compound & space group & system & functional & remark & result \\
\hline
orthorhombic Cs3Au2I & Immm, #71 & -3% [001] uniaxial strain & HSE06 hybrid DFT & - & maximum first-shell bond length around cesium 3.853 Å; mean lateral strain ε_lat 0.979 % \\
monoclinic CsBeBrCl2 & Cc, #9 & -2.4% [100] uniaxial strain & r2SCAN meta-GGA & - & maximum first-shell bond length around cesium 3.655 Å; mean lateral strain ε_lat 0.387 % \\
orthorhombic CsH2I & Pmmn, #59 & +1.6% isotropic strain within the (001) plane & r2SCAN meta-GGA & - & maximum first-shell bond length around cesium 4.162 Å; strain component in the direction normal to (001) -1.209 % \\
triclinic Cs2Bi2O5 & P1, #1 & -2.25% axial strain along [100] at fixed cross-section & DFT (PBEsol) & doubtful & maximum first-shell bond length around cesium 3.618 Å \\